Simulation summary

We ran HISS on a (100)-oriented surface of ZnCdO$_{2}$ in No. 33 (5.9-Å-thick slab) and found that its ionization energy is 6.82 eV.
We ran DFT-r2SCAN on a (100)-oriented surface of La$_{2}$NTe in No. 129 (9.4-Å-thick slab) and found that its calculated band gap is 0.00 eV.
We ran r2SCAN+SOC on a (0001)-oriented surface of CuAg$_{8}$ in No. 148 (13.8-Å-thick slab) and found that its WF is 4.37 eV.
We ran r2SCAN+D3(BJ) on a sheet of TaSSe in R3m (4 layers) and found that its mean nearest-neighbour (NN) spacing is 2.509 Å, its separation of the outermost nuclei along the surface normal is 22.09 Å and its average layer spacing d$_{avg}$ is 6.294 Å.
We ran MS0 on a (001)-oriented surface of MgSi$_{2}$O$_{5}$ in No. 63 (9.6-Å-thick slab) (remark: doubtful: it includes the strain energy of another functional's geometry) and found that its surface energy γ is 0.88 J/m^2.
We ran DFT (LDA) on neutral $\mathrm{Ga_{Cd}}$ (site 1 of 3) in Ga$_{2}$Cd$_{3}$GeO$_{8}$ in No. 8 (vs. pure elements, 28 atoms/cell) (remark: doubtful: it includes the strain energy of another functional's geometry) and found that its ΔE$_{f}$ is -1.80 eV.
We ran DFT-HSE06 on CdBeGe$_{2}$As$_{4}$ in No. 82 and found that its electron band mass is 0.21 m0.
When the (100) surface of Li2ZrO3 in Cmmm (8.4 Å film) is calculated with DFT (LDA), the ionization energy is 6.05 eV.
When a (110) film of HfZrCSi (about 12 Å thick (on the ordered crystal's own axes), with Ti for the outermost Si) is calculated with DFT-HSE06, the calculated band gap is 0.00 eV.
We ran r2SCAN+D3(BJ) on Ti$_{3}$ZrSe$_{8}$ in No. 166 and found that its D(E) averaged from about 0.4 eV below to about 0.4 eV above E$_{F}$ is 0.225 states/eV per atom.
When neutral $\mathrm{V_{Al}}$ (site 3 of 4) in Al$_{9}$CuMo$_{2}$ in No. 149 (cell size N$_{atoms}$ = 36) is calculated with PBEsol+DMFT, the largest long-lived d-shell local moment in the paramagnetic state is 0.364 Bohr magnetons and the max. instantaneous d moment is 1.783 Bohr magnetons.
When a (10$\bar{1}$1)-oriented surface of hexalithium uranate (Li$_{6}$UO$_{6}$) in No. 166 (10.3-Å-thick slab) is calculated with MACE-MPA-0 (machine-learned potential), the surface energy γ is 0.49 J/m^2.
We ran r2SCAN+rVV10 on $\mathrm{Cr_{Si}}$ in magnesium metasilicate post-perovskite in No. 63 (site fraction 1/12) and found that its calculated occupied-unoccupied gap is 0.847 eV.
We ran DD-RSH-CAM on S substituting for Cl in LuH2O2Cl in Pnma (1 in 8) (remark: doubtful) and found that its calculated largest spacing between adjacent energy levels near the Fermi level is 3.503 eV.
When $\mathrm{Lu_{La}}$ in RuLa$_{2}$BaO$_{6}$ in No. 148 (site fraction 1/8) is calculated with DFT-HSE06 (remark: doubtful: it includes the strain energy of another functional's geometry), the substitution energy is 0.18 eV.
When Ca$_{3}$SiN$_{3}$ in No. 148 is calculated with DFT-r2SCAN, the electron band mass is 1.53 m0.